DFT results

DFT (PBEsol) run on Er2TiRe2Si3 (erbium titanium rhenium silicide) (space group Cmcm) finished: V/N = 16.4 Å3/atom
r2SCAN meta-GGA run on Sr4Ni2O3(PO4)2 (space group R-3m) finished: V/N = 12.5 Å3/atom
r2SCAN+rVV10 run on KAgCu2Te2 (potassium silver copper telluride) (space group C2/m) finished: mass per unit volume = 6.07 g/cm^3, E_coh per atom = 3.30 eV per atom
DD-RSH-CAM run on KCl (potassium chloride) finished: calculated smallest vertical gap relative to the band gap E_g, both from DD-RSH-CAM = 0.00 eV